Computed values

gamma-CuTi (P4/nmm), (101) top surface, current in that plane and perpendicular to [010], single crystal with fully diffuse surfaces by r²SCAN + a Boltzmann size-effect model (remark: not checked against measurements; its bulk resistivity comes from a calculation that missed its lab check) → ρ(295 K) of a square wire, w = h = 5 nm 54.1 micro-ohm cm, ρ(295 K) of a square wire, w = h = 10 nm 38.5 micro-ohm cm, ρ(295 K) of a square wire, w = h = 20 nm 30.8 micro-ohm cm
V$_{2}$B$_{3}$ (Cmcm), (110) top surface, current along [001], single crystal with fully diffuse surfaces by r²SCAN + a Boltzmann size-effect model (remark: not checked against measurements; its bulk resistivity comes from a calculation that missed its lab check) → ρ(295 K) of a square wire, w = h = 5 nm 25.8 micro-ohm cm, ρ(295 K) of a square wire, w = h = 10 nm 18.0 micro-ohm cm, ρ(295 K) of a square wire, w = h = 20 nm 14.0 micro-ohm cm
PtLa (Cmcm), (110) top surface, current along [001], single crystal with fully diffuse surfaces by r²SCAN + a Boltzmann size-effect model (remark: not checked against measurements; its bulk resistivity comes from a calculation that missed its lab check) → ρ(295 K) of a square wire, w = h = 5 nm 28.7 micro-ohm cm, ρ(295 K) of a square wire, w = h = 10 nm 21.3 micro-ohm cm, ρ(295 K) of a square wire, w = h = 20 nm 17.6 micro-ohm cm
LuSi (Cmcm), averaged over orientations, single crystal with fully diffuse surfaces by r²SCAN + a Boltzmann size-effect model (remark: not checked against measurements; its bulk resistivity comes from a calculation that missed its lab check) → ρ(295 K) of a square wire, w = h = 5 nm 95.4 micro-ohm cm, ρ(295 K) of a square wire, w = h = 10 nm 62.5 micro-ohm cm, ρ(295 K) of a square wire, w = h = 20 nm 46.1 micro-ohm cm, ρ(295 K) of a square wire, w = h = 50 nm 36.7 micro-ohm cm